optB88-vdW//rev-vdW-DF2 run on the reaction 1/2 [RhCl3]2(g) + Si2H6(g) → RhSi(s) + SiHCl3(g) + 5/2 H2(g) (remark: this method missed its lab check, putting depositions too far uphill) finished: reaction energy from total electronic energies = -5.75 eV, reaction free energy ΔG(T = 200 °C, pi = 1 bar for each gas) = -6.68 eV, reaction free energy ΔG(T = 300 °C, pi = 1 bar for each gas) = -6.85 eV, reaction free energy ΔG(T = 400 °C, pi = 1 bar for each gas) = -7.03 eV
LC-ωPBE-D3(BJ)/SMD//B3LYP-D4 run on Si-H cleavage reaction between the OH⁻ anion and the native oxide layer on Si in aqueous media (cluster model: Si(OSiH3)(SiH3)2-H), 3 additional explicit water molecules, 1 M etchant, associative mechanism (remark: this method missed its lab check) finished: Gibbs free energy of the reactant complex relative to the separated reactants at 25 °C = 37.9 kJ/mol, free energy ΔG of the reaction intermediate referenced to infinitely separated reactants (adduct, 25 °C) = 15.0 kJ/mol, ΔG(separated reactants → TS2) at 25 °C (2 H transfers with Si–H bond breaking) = 44.3 kJ/mol, Gibbs free energy of the product complex relative to the separated reactants at 25 °C = -85.3 kJ/mol
LAK on r2SCAN geometries run on a-InGaZnO4 (low density, 5.24 g/cc), Zn atom (bonded to 4 O at 1.92 to 2.16 Å), defect-free, melt-quenched sample 8 (remark: such values missed their lab check; a learned potential made the glass; the sign means little, as η is near 1) finished: ⁶⁷Zn NQCC (C_Q) = -19.9 MHz
DFT-HSE06 run on corundum (Al2O3), native O interstitial, charge +1, spin 1/2, about C1 symmetry, nucleus: O with 1 O at 1.33 Å and 3 Al at 1.90 to 2.08 Å, 1.33 Å from the atom with the most spin finished: atomic p spin population ρp (PAW sphere) = 0.148 electrons
ωB97M-V/C-PCM//B3LYP-D4 with no outer waters and a literature proton hydration energy run on aqueous equilibrium [TaO(OH)3(H2O)2] + H3P2O7⁻ + H⁺ ⇌ [Ta(H2P2O7)(OH)3(H2O)] + 2 H2O, ligand, in any protonation state: pyrophosphate (remark: not checked against measurements, and ωB97M-V/SMD's mean absolute error on binding constants is 8.1 log units) finished: common logarithm of the reaction equilibrium constant at 25 °C = 17.6
DFT-PBEsol run on cubic CoSi (space group P2_13), randomly distributed Co vacancies, Co-site fraction 24%, overall site fraction 12.0/100 finished: typical Co–Co nearest-neighbor distance = 2.65 Å, typical shortest Co–Si distance for each Co atom = 2.26 Å, typical Si–Si nearest-neighbor distance = 2.57 Å
RPBE run on a single Mn adatom at a close-packed step of Cu(100) (remark: the same calculation in r2SCAN+rVV10 missed its lab check on metal adatoms) finished: Ead at the lower side of the step edge (isolated-atom reference, negative = stable) = -2.601 eV
PBEsol on r2SCAN+rVV10 geometries run on Sr-deficient perovskite SrTiO3 with 1 Sr-site vacancy and 2 Sr-site Nd per 4 f.u., most stable configuration found, fully relaxed, monoclinic Cm, pseudocubic a ≤ b ≤ c (remark: not checked against measurements) finished: average Born effective charge of Ti along the a axis = 6.98 e, mean Born effective charge Z*bb of Ti = 6.73 e, average Born effective charge of Ti along the c axis = 6.97 e, average Born effective charge of O along the a axis = -3.20 e, mean Born effective charge Z*bb of O = -3.19 e, average Born effective charge of O along the c axis = -3.17 e